Computed values

- VSnS4 (Imma), (110) surface, 4.9 Å film: MACE-MPA-0 (machine-learned potential) surface energy γ 0.2 J/m^2
- InGa2As2Sb(0 1 0) surface (Cm), 10.5 Å thick: r2SCAN meta-GGA surface energy γ 0.6 J/m^2
- BaLaSi2(1 0 0) surface (Cmcm), 11.4 Å thick: HSE06 hybrid DFT (remark: doubtful: it includes the strain energy of another functional's geometry) surface energy γ 0.9 J/m^2
- Y2Zr2N3(0 0 1) surface (C2/m), 11.1 Å thick: PET-OMat-S (machine-learned potential) surface energy γ 1.3 J/m^2
- Ca2Ir2InSn3(0 1 0) surface (Cm), 8.7 Å thick: r2SCAN meta-GGA surface energy γ 1.2 J/m^2
- PdNi2Al3 (P4/mmm), (101) surface, 13.8 Å film: HISS (remark: doubtful: it includes the strain energy of another functional's geometry) surface energy γ 2.2 J/m^2
- GdCd2 (P6/mmm), (11-20) surface, 9.8 Å film: DFT (PBEsol) surface energy γ 1.1 J/m^2
- Li2O (lithium oxide) (P42/mnm), (0 0 1) facet, 10.7 Å thick: r2SCAN+D4 surface energy γ 1.4 J/m^2
- HfO2 (hafnium oxide) (Pmn21), (1 0 0) facet, 6.8 Å thick: r2SCAN meta-GGA surface energy γ 1.8 J/m^2
- Sc6RuGa2(10-10) surface (P-62m), 19.8 Å thick: HSE12 (remark: doubtful: it includes the strain energy of another functional's geometry) surface energy γ 1.4 J/m^2
- Ga2Al3PAs4 (R3m), (11-20) surface, 8.0 Å film: DFT-LDA (remark: doubtful: it includes the strain energy of another functional's geometry) surface energy γ 0.9 J/m^2
- B2 ScZn(1 1 0) surface, 7.0 Å thick: DFT (PBEsol) surface energy γ 1.5 J/m^2